Crystal & Symmetry & Case & Functional & Remark & Result \\
\hline
a-HfO2 functionalized with OH at 6.7 groups/nm² & - & C atom (bonded to 3 H and S) of intact adsorbed MeSH, coverage 0.84 per nm² & PBEsol ΔSCF on r2SCAN+rVV10 geometries & its lab check passed, but had no case like this; one small patch, and a learned potential made the glass & C 1s core-level binding energy (CLBE, from the surface's pre-adsorption vacuum level, aligned to one measured peak) 290.28 eV \\
gaseous GeHBr & - & name: bromogermylene & binary-encounter-Bethe (BEB) theory on Hartree-Fock orbitals with an ωB97M-V threshold & not checked against measurements & σ_ion (total, electron impact, 10 eV) 0.123 Å²; σ_ion (total, electron impact, 12 eV) 0.724 Å²; σ_ion (total, electron impact, 15 eV) 2.33 Å²; σ_ion (total, electron impact, 20 eV) 4.50 Å²; σ_ion (total, electron impact, 30 eV) 6.98 Å²; σ_ion (total, electron impact, 50 eV) 8.37 Å² \\
CdI2-type HfS2 & - & tantalum interstitial & r2SCAN+rVV10 & - & Bader charge on Ta for defect charge state q = +5 2.29 e; Bader charge on Ta for defect charge state q = +4 2.09 e; Bader charge on Ta for defect charge state q = +2 1.72 e; Bader charge on Ta for defect charge state q = +1 1.58 e; Bader charge on Ta for defect charge state q = 0 1.55 e \\
aqueous-phase Si-C bond scission by acidic hydrolysis (H3O⁺) in the SiF3-CH(SiH3)2 cluster model of SiC or SiCO & - & 3 further explicit waters, etchant at 1 mol/L, associative path & r2SCAN-D4/SMD//B3LYP-D4 & this method missed its lab check; probably too high, as the hydronium must stay beside the bond & Gibbs free energy of activation ΔG‡ at 25 °C for the greatest climb from the reactants or any previously reached minimum 173.7 kJ/mol; log10 of the pseudo-first-order Eyring rate constant per bond in s⁻¹ at 25 °C and 1 mol/L etchant -17.6 \\
gas-phase ion-pair formation e⁻ + NtBu → tBu⁻ + N⁺ + e⁻ & - & parent molecule: tert-butylnitrene & CCSD(T)//ωB97X-D3(BJ) & not checked against measurements & thermochemical threshold at 0 K 17.50 eV \\
diamond-cubic Ge & Fd-3m & Au on Ge's site, net spin 0 μB at charge +1 and 1 μB at charge 0 & hybrid DFT (HSE06) & the spin is unsure; from an extrapolated curve; such barriers missed their lab check, and real ones can be far lower & E_b,p (classical, CC diagram, q = 0 before capture) 0.01 eV \\
Pca2_1 ZrO2 (010) slab in vacuum (6 cation layers) & - & polar axis c, with 1 NH3 taken up on each face per 27 Å² cell & r2SCAN+rVV10 & not checked against measurements & polar displacement ratio u_mid/u_bulk (mid-film component along u_bulk) 112 %; magnitude of the in-plane cation–anion polar displacement at the film center 0.324 angstrom; unsigned cation–anion polar displacement along the film normal at mid-thickness 0.000 angstrom \\
diamond cubic Si & - & germanium–carbon defect pair (Ge_Si–C_i), charge -1, spin 1/2, about Cs symmetry, nucleus: Si with 4 Si at 2.36 to 2.43 Å, 5.72 Å from the atom with the most spin & DD-PBE0 on HSE06 geometries & the isotropic part lacks core polarization & isotropic hyperfine constant a(²⁹Si) -68.7 MHz; anisotropic part b of the silicon-29 hyperfine interaction (where A∥ = a + 2b) -3.53 MHz \\
rutile TiO2 with 2 Ti replaced by Ga and 1 oxygen vacancy in a supercell of 8 formula units & - & lowest arrangement found, (001) film at 0% biaxial strain, space group Cm, the ideal rutile cell's axes a ≤ b, single domain at 0 K and fixed strain & r2SCAN+rVV10 with its own Born charges and ε∞ & this method missed its lab check; functionals disagree on whether it's polar; undoped rutile TiO2 comes out much too soft & total (electronic + ionic) dielectric constant along a 283; static permittivity in the b direction 283; static relative permittivity along the c axis 52.0 \\
gaseous Si(NH2)2 & - & name: diamidosilicon & ωB97X-D3(BJ) & - & zero-point energy 1.432 eV; lowest harmonic wavenumber ν̃_min 311 cm-1; highest normal-mode frequency (harmonic) 3702 cm-1 \\
otherwise clean GaAs(001)-β2(2×4) & - & reaction CH3* → CH3(g) (desorption of a radical) at a surface Ga atom at the trench's edge, a neighbouring As bears nothing, 2.55 nm² cell & RPBE//r2SCAN+rVV10 & not checked against measurements & E_des 1.21 eV \\
the gas-phase dissociative electron attachment e⁻ + InMe2(SiH3) → InMe(SiH3) + CH3⁻ & - & - & ωB97M-V//ωB97X-D3(BJ) & not checked against measurements & thermochemical threshold at 0 K 2.64 eV \\
pristine Ru(0001) & - & reaction Hf(NEtMe)4 → Hf(NEtMe)3* + NEtMe* (Hf(NEtMe)4 = tetrakis(ethylmethylamido)hafnium) at a full inhibitor layer of butanethiol (bound by BuSH → C4H9S* + ½ H2; 5.7 per nm²), 1.57 nm² cell, gas at 10 Pa & transition-state theory on r2SCAN+rVV10 & not checked against measurements; a surface atom is drawn up, over an unknown barrier; from a constrained structure, not a true saddle; the top may be a constrained point on the way into the layer; with estimated vibrations & log₁₀ of the Arrhenius prefactor for the surface reaction starting from the adsorbed state, in s⁻¹, at 250 °C 9.7; log10 k_fwd (k_fwd in s⁻¹, adsorbed reactant) at 250 °C -64.2 \\
the aqueous cleavage of the Si-N bond of Si(NHSiH3)3-NH2 (a cluster model of silicon nitride) by H3PO4 with H3O⁺ & - & 3 further explicit waters, etchant at 1 mol/L, its parts already together, associative path & r2SCAN-D4/SMD//B3LYP-D4 & this method missed its lab check; in ωB97M-V/SMD it lies below a neighboring minimum, so is no barrier from that side & relative Gibbs energy of TS1 (Si-O formation, 25 °C, separated reactants taken as zero) -12.4 kJ/mol \\
rhombohedral LiNbO3 & R3c & ruthenium incorporated on the lithium sublattice & hybrid DFT (HSE06) & less sure for a partly filled d or f shell; the host's gap is unsure & transition level (5+/4+) above E_v 0.77 eV; transition level (5+/4+) below E_c 4.46 eV; transition level (4+/3+) above E_v 2.03 eV; transition level (4+/3+) below E_c 3.20 eV; triple donor level (3+/2+) above E_v 2.62 eV; triple donor level (3+/2+) below E_c 2.61 eV \\
amorphous oxide of Ga and Zn in the atomic ratio 1:1 & - & Zn atom (neighbours O at 1.96, 1.97, 1.99 and 2.01 Å; nearest metal Zn at 2.86 Å; 5.09 Å from the defect) at an O vacancy (charge +1; the missing O was bonded to 1 Ga and 3 Zn; nearest metals Ga at 1.9 Å, Zn at 2.5 Å, Zn at 2.6 Å, Zn at 2.7 Å and Ga at 3.6 Å) & HSE06 on r2SCAN geometries & not checked against measurements; a learned potential made the glass; the isotropic part lacks core polarization; this form is never the stable one in HSE06 & contact hyperfine coupling to the Zn-67 nucleus 7.6 MHz; zinc-67 principal hyperfine parameter A of smallest magnitude 7.1 MHz; ⁶⁷Zn hyperfine principal value (intermediate in magnitude) 7.2 MHz; largest-magnitude principal value of the ⁶⁷Zn hyperfine tensor 8.5 MHz \\
polar orthorhombic (Pca21) Hf0.5Zr0.5O2 with B on 12.5% of the cation sites and compensating vacancies on 3.12% of the O sites & - & stress-free, one quasi-random Hf14Zr14B4O62 cell & HSE06 on r2SCAN+rVV10 geometries & not checked against measurements & calculated bandgap (counting any defect levels) 5.17 eV \\
β-Si3N4 & - & antimony incorporated on the nitrogen sublattice, on the N site with 3 Si neighbours at a mean 1.74 Å, net spin 0 μB at charge 0 and 1 μB at charge -1 & DFT (r2SCAN) & it has rearranged away from the named sites; one charge is never the lowest (negative U); the carrier changes its orbital on the way; such barriers missed their lab check, and real ones can be far lower & electron capture barrier from Marcus theory (initial charge state 0) 0.07 eV; Marcus barrier for hole capture in charge state -1 1.55 eV \\
tetragonal WSi2 & I4/mmm & vacancy-mediated nickel diffusion, on W's site, paired with a vacancy of W & PBEsol on r2SCAN geometries & not checked against measurements; an upper bound; activation energies built on it missed their lab check & in-plane migration barrier, (001) plane 6.70 eV; upper bound on the barrier to 3D long-range migration, E_m 7.11 eV; energy of the highest solute–vacancy exchange transition state above the lowest-energy solute–vacancy pair 2.83 eV \\
gas-phase dissociation PdH(acac) → PdH + acac & - & acac: acetylacetonato & r2SCAN-D4//ωB97X-D3(BJ) & not checked against measurements & bond strength (BDE, 0 K) 2.78 eV \\
Zn at the Σ9 (114)[1-10] symmetric tilt grain boundary in bcc Mo & - & substituting for Mo, 1.19 solute atoms per nm² & DFT (r2SCAN) & - & shortest Zn–Mo interatomic distance 2.57 angstrom; net atomic charge of the Zn solute from Bader analysis -0.48 e; additional expansion perpendicular to the boundary plane vs. the clean boundary -0.06 angstrom \\
SiO2(101) (α-cristobalite, single SiOH: 4.9 nm⁻²) & - & Ir atom (in C8H12Ir; bonded to 4 C, and to 2 O of the surface) of the adsorbed product of the step O-H* + Ir(EtCp)(cod) → O-Ir(cod)* + EtCpH (cod = 1,5-cyclooctadiene), coverage 0.61 per nm² & r2SCAN ΔSCF on r2SCAN+rVV10 geometries & not checked against measurements; the product may have lower forms; less sure for a transition metal in a compound & core-level Ir 4f7/2 binding-energy shift (relative to Ir bonded to 9 C in gaseous Ir(EtCp)(cod)) 0.24 eV; initial-state part of the Ir 4f7/2 shift (relative to Ir bonded to 9 C in gaseous Ir(EtCp)(cod)) 0.48 eV; final-state (screening) part of the Ir 4f7/2 shift (relative to Ir bonded to 9 C in gaseous Ir(EtCp)(cod)) -0.24 eV \\
gas-phase reaction GeI4 + HF → GeFI3 + HI & - & - & ωB97M(2)//PBE0-D3(BJ) & not checked against measurements; the barrier from the reactants' complex may be much higher & enthalpy of activation at 298 K (one step, relative to separated reactants) 130.2 kJ/mol \\
bare a-InGaZnO4 & - & C atom (in C4H10In; bonded to 3 H and C; one of 2 alike) of reacted InEt3 (split into C4H10In (on O) and C2H5 (on In)), coverage 0.86 per nm² & PBEsol ΔSCF on r2SCAN+rVV10 geometries & not checked against measurements; one small patch, and a learned potential made the glass; other products may be lower & core-level C 1s binding-energy shift (relative to C bonded to 3 H and C in gaseous InEt3) 0.25 eV \\
free pair of neutral argon and bromine atoms & - & lowest electronic state found & scalar-relativistic r2SCAN & - & energy of the HOMO with the atoms 0.2 Å apart -4.74 eV; energy of the HOMO with the atoms 0.25 Å apart -5.38 eV; energy of the HOMO with the atoms 0.3 Å apart -5.47 eV; energy of the HOMO with the atoms 0.35 Å apart -5.46 eV; energy of the HOMO with the atoms 0.4 Å apart -4.71 eV; energy of the HOMO with the atoms 0.45 Å apart -3.86 eV \\
3C-SiC & F-43m & Sc on C's site, charge +3, Sc relaxed off the site, like an interstitial beside a vacancy, no free-carrier scattering, 1e20 defects/cm³ & HSE06 (partly with r2SCAN force constants) + T-matrix and Boltzmann transport & the same calculation in r2SCAN missed its lab check on dopants that give free carriers; from a small supercell, whose images affect the defect strongly; rough, as an atom is too loosely held to be harmonic & phonon thermal conductivity at 300 K with the defect's mass mismatch but unchanged force constants 330 W m-1 K-1 \\
glassy In2O3 & - & O vacancy holding one H (charge 0; as H on metal; the missing O was bonded to 3 In; nearest metals In at 2.1 Å, In at 2.5 Å, In at 2.5 Å, In at 3.3 Å and In at 3.6 Å) & HSE06 on r2SCAN geometries & not checked against measurements; a learned potential made the glass; it may ionize in a larger cell; this form is never the stable one in HSE06 & overall ESR hyperfine broadening from In, Ga and H nuclei (standard deviation σ) 543.4 mT; root-mean-square width of the entire electron spin resonance spectrum arising from indium, gallium and hydrogen hyperfine interactions (neglecting the nucleus that broadens it most) 47.0 mT; effective fraction of the ~180-atom cell over which the spin is delocalised (participation ratio) 0.028 \\
hexagonal wurtzite GaN with 8.33% anion-site As doping & - & stress-free, Ga48N44As4 cell & r2SCAN+rVV10 & - & average Born effective charge of Ga perpendicular to the c axis 2.65 e; mean BEC of Ga along c 2.84 e; average Born effective charge of N perpendicular to the c axis -2.76 e; mean BEC of N along c -2.90 e; average Born effective charge of As perpendicular to the c axis -1.48 e; mean BEC of As along c -2.12 e \\
dissociative attachment process e + CHFI2 → I + CHFI⁻ in the gas phase & - & - & r2SCAN-D4//ωB97X-D3(BJ) & not checked against measurements & thermochemical threshold at 0 K 0.53 eV \\
conversion of adsorbed CH2C(C)NCHC and adsorbed oxygen into adsorbed CHC(C)NCHC and adsorbed OH on Ni(111) & - & - & optB88-vdW//rev-vdW-DF2 & not checked against measurements & reaction energy with each species adsorbed separately 0.31 eV \\
Ru4Al3B2 & P4/mmm & - & DFT (r2SCAN) & - & a 8.486 angstrom; lattice parameter c 2.925 angstrom \\
polar orthorhombic (Pca21) Hf0.5Zr0.5O2 & - & (111) film at -1% biaxial strain, one quasi-random Hf16Zr16O64 cell, uniform polarization reversal through the tetragonal structure & DFT (r2SCAN) & not checked against measurements & switching barrier E_b 60.7 meV per formula unit; spontaneous polarization P_s (half the switched charge along c) 54.2 μC cm⁻² \\